O/Re(0001) after exposure to 12 L of O2 at 400 K was studied in the mean of r2SCAN and BEEF-vdW (remark: a saddle wasn't confirmed), where its adsorption energy of the last O atoms added equals -3.14 eV and its ⟨E_ads(O)⟩ equals -3.45 eV.
Within LDA (CP2K, on a learned potential's structure), a Σ5(210) GB in Ir with interstitial B at site 1 is found to have a specific GB resistivity γ of 0.514 fΩ m².
Within r2SCAN (our DFT code, on a learned potential's structure, mesh ang: 32), a Σ = 13 (510) molybdenum grain boundary with C inserted into interstice 1 is found to have a grain boundary segregation energy per defect of -2.31 eV and an interfacial energy of the grain boundary of 0.5 J/m^2.
a Σ = 3 (112) boundary in copper with S_Cu at the site of large free volume was studied in r2SCAN (CP2K, on a learned potential's structure, mesh ang: 28, transmission mesh ang: 130), where its specific GB resistivity γ equals 0.912 fΩ m².
adsorbed oxygen on a single-layer Nb skin on W(110) was studied in the mean of r2SCAN and BEEF-vdW, where its adsorption energy of oxygen on increasing the coverage from 1/2 to 1 ML equals -3.59 eV and its energy to exchange the top two layers with adsorbed oxygen equals 0.55 eV/atom.
oxygen on Ag(111) at +1% strain was studied in the mean of r2SCAN and BEEF-vdW, where its adsorption energy of oxygen at a coverage of 1/4 ML equals -0.40 eV, its oxygen adsorption energy for the coverage step from 1/4 to 1/2 ML equals 0.54 eV, its adsorption energy of oxygen on increasing the coverage from 1/2 to 1 ML equals 1.56 eV, its work function at 1/4 ML relative to the clean surface equals 1.17 eV, its frequency of the oxygen vibration normal to the surface at 1/4 ML coverage equals 355 cm^-1 and its energy to exchange the top two layers with adsorbed oxygen equals 0.00 eV/atom.
Within r2SCAN (CP2K, on a learned potential's structure, mesh ang: 28, transmission mesh ang: 130), form II of the molybdenum Σ = 19 (116) grain boundary with sulfur occupying interstice 3 is found to have a specific GB resistivity γ of 1.130 fΩ m².
H3Si-OH undergoing exchange with COF2 was studied in MP2 (PySCF, basis: jun-cc-pV(Q+d)Z), where its reaction energy equals -0.828 eV.
C hopping in a-SiO2 (path Ge–O–Si⁴⁺, Ge replacing Si⁴⁺, model B, across 31, θ(Si–O–Si) = 138°) was studied in HSE06, where its energy of formation relative to the atom in the silicon crystal equals 3.53 eV.
Within a tunnelling model on HSE06 with spin–orbit coupling, Ga for Si in plane 3 (site 1, with 2 Ge and 2 Si as neighbours) at a contact of amorphous Ti0.50(Si,Ge)0.50 on Si0.5Ge0.5, sample 3 is found to have a log₁₀ of the contact resistance-area product in Ω·cm² of -9.07.
the Σ19(331) GB of Ir decorated with P in interstice 1 was studied in PET-MAD (a learned potential), where its grain boundary segregation energy per defect equals -1.58 eV, its interfacial energy of the grain boundary equals -0.26 J/m^2 and its grain boundary excess volume equals 0.758 Å.
Within the mean of r2SCAN and BEEF-vdW, O/Al(111) after exposure to 300 L of O2 at 600 K (remark: a bulk oxide is more stable) is found to have an adsorption energy of the last O atoms added of -4.86 eV and a ⟨E_ads(O)⟩ of -4.87 eV.
Within the mean of r2SCAN and BEEF-vdW, oxygen on a monolayer of Cu on Ni on Cu(111) at -2% strain is found to have an adsorption energy of oxygen at a coverage of 1/4 ML of -1.55 eV, a work function at 1/4 ML relative to the clean surface of 1.2 eV and an energy to exchange the top two layers with adsorbed oxygen of -0.33 eV/atom.
the silicon hop along the CH2–Si(IV)–O pathway, with CH2 replacing one oxygen atom, at the interface between (001) silicon and SiO2 (model B, around position 19, Si–O–Si angles 145° and 144°) was studied in HSE06, where its total-energy change for the migration step equals 1.94 eV.
Within BEEF-vdW (VASP, free layers: 2, k points: 12, layers: 4), oxygen on Ti(0001) at +1% strain is found to have an adsorption energy of oxygen at a coverage of 1/4 ML of -5.83 eV and a work function at 1/4 ML relative to the clean surface of -0.10 eV.
a Σ27(115) grain boundary in Co with P for its tight atom was studied in r2SCAN, where its grain boundary segregation energy per defect equals -0.66 eV and its grain boundary excess volume equals 0.803 Å.
the Σ = 11 (332) boundary in iridium with chlorine segregated to both the large-volume and the small-volume substitutional site was studied in r2SCAN (our DFT code, on a learned potential's structure, mesh ang: 24), where its grain boundary segregation energy per defect equals -2.72 eV.
Within HSE06 (CP2K, on relaxed structures, arrangements: 3), the Si diffusion step along Si(0)-Si(II)-O at the Si(001)-SiO2 boundary (structure A, entry 38, 2.34 Å Si-Si bond, 143° Si-O-Si angle) is found to have an energy of formation relative to the atom in the silicon crystal of 4.26 eV.
an amorphous Ti0.50(Si,Ge)0.50 contact on Si0.5Ge0.5 (sample 16) with B next to 3 Ti, 4 Ge and 1 Si atoms at void site 3 of the film was studied in HSE06 with spin–orbit coupling, where its bulk-to-site segregation energy equals -0.24 eV and its ΔSBH for electrons equals 0.04 eV.
P for Si in plane 4 (site 6, with 4 Si as neighbours) at a contact of amorphous Ti0.50Si0.50 on Si, wide sample 5 was studied in HSE06 with spin–orbit coupling, where its bulk-to-site segregation energy equals -0.55 eV and its ΔSBH for electrons equals -0.508 eV.
oxygen on a monolayer of Re on Os on Ru(0001) at +0.6% strain was studied in RPA (VASP, free layers: 2, k points: 12, layers: 4), where its adsorption energy of oxygen on increasing the coverage from 1/2 to 1 ML equals -3.05 eV.
H3Si-PH2 bond activation by insertion of SiH(SiH3) was studied in MP2 (PySCF), where its energy of the insertion transition state relative to the free reactants equals -47.05 kJ mol⁻¹.
Within r2SCAN, a Σ17(530) grain boundary in Cu with O at interstitial site 1 is found to have a grain boundary segregation energy per defect of -1.20 eV, an interfacial energy of the grain boundary of 0.43 J/m^2, a grain boundary excess volume of 0.442 Å and a specific GB resistivity γ of 0.466 fΩ m².
oxygen on a monolayer of Pt on Os(0001) at +4.5% strain was studied in r2SCAN (VASP), where its adsorption energy of oxygen at a coverage of 1/4 ML equals -0.96 eV and its frequency of the oxygen vibration normal to the surface at 1/4 ML coverage equals 445 cm^-1.